When CH7Ga3O (space group P-1) is calculated with HSE06+BSE, the binding energy of the lowest zero-momentum exciton is 1.188 eV and the lowest bright exciton energy is 2.668 eV.
We ran r2SCAN on orthorhombic VMo4Sn (space group Cmmm) (P = 3 GPa) and found that its volume is 16 Å^3/atom.